DFT results

## Fe3CoPt4Ni6 (Pm, No. 6)
DFT-r2SCAN results
remark: doubtful: it includes the strain energy of another functional's geometry
energy of mixing from Co2Pt2Ni3 and Fe2Pt2Ni3 in the R-3m structure: -10.90 meV/atom